Calculated properties

| Compound | Space group | Case | Functional | Remark | log10 of the vacancy concentration per host atom required to trap 50% of the B at 100 °C | log10 of the vacancy concentration per host atom required to trap 50% of the B at 400 °C | log10 of the vacancy concentration per host atom required to trap 50% of the B at 800 °C |
|---|---|---|---|---|---|---|---|
| OsAl | Pm$\bar{3}$m | B trapped at a vacancy of Al | r²SCAN | not checked against measurements; the lone vacancy reconstructs, with one Os atom moved from its own site to a site of Al | -28.3 | -15.8 | -10.1 |